r2SCAN+rVV10 predicts that a B atom (in B2H6; bonded to 3 H, and to O of the surface) of reacted B2H6 (rearranged) on fluorinated wurtzite ZnO(101̄0) with 11.9 F per nm² (surface coverage 0.75 nm⁻²) (remark: the surface is metastable, as it has a lower form; other products may be lower) has a shortest B–H bond length of 1.20 Å, a longest B-H bond distance of 1.33 Å, a B–O bond length to the surface of 1.42 Å and a height relative to the topmost heavy atom of the surface before adsorption of -0.4 Å.